Calculated properties

WFeBa2O6 (#225)
functional: PBEsol
net magnetic moment: 0.4 μB/atom

MoWF10 (P-1)
functional: BEEF-vdW
net magnetic moment: 0.2 μB/atom

MoK2F5 (#123)
functional: TPSS
remark: not the ground state
net magnetic moment: 0.4 μB/atom

Pt2MnMgSr (#119)
functional: BLYP
remark: not the ground state
net magnetic moment: 0.9 μB/atom

FeSbS (#31)
functional: PBEsol+SOC
net magnetic moment: 0.2 μB/atom

Fe2CoZn (P4mm)
functional: LDA
net magnetic moment: 1.6 μB/atom

Ru2Si3 (I4/mmm)
functional: PBEsol
net magnetic moment: 0.1 μB/atom

rhombohedral nickel trifluoride (#167)
functional: TPSS
net magnetic moment: 0.2 μB/atom